1. aluminum monosulfide (#58): r2SCAN volume 23.2 Å³ per atom
2. Nd2TeS2 (Pnma): r²SCAN+rVV10 shear modulus 36 GPa, Young's modulus 92 GPa